Computed values

| Crystal | Space group | Method | Atomic volume [Å³/atom] |
|---|---|---|---|
| CoFCl | P2$_{1}$/m, monoclinic | r2SCAN+rVV10 | 17 |